DFT results

Within HSE06 hybrid DFT, an O vacancy with added NH near the interface of amorphous La2O3 on amorphous SiO2 (1.8 Å into the amorphous La2O3 from interface 1) (remark: one site in one model; a metastable level; the passivant doesn't stay bonded at the defect; includes a wider rearrangement of the stack; an unsure charge correction; this method missed its lab check) is found to have a +6/+5 CTL referenced to the VBM of amorphous La2O3 of 2.15 eV, a +5/+4 CTL referenced to the VBM of amorphous La2O3 of 1.81 eV, a +4/+3 CTL referenced to the VBM of amorphous La2O3 of 2.38 eV, a +3/+2 CTL referenced to the VBM of amorphous La2O3 of 2.41 eV and a +2/+1 CTL referenced to the VBM of amorphous La2O3 of 3.22 eV.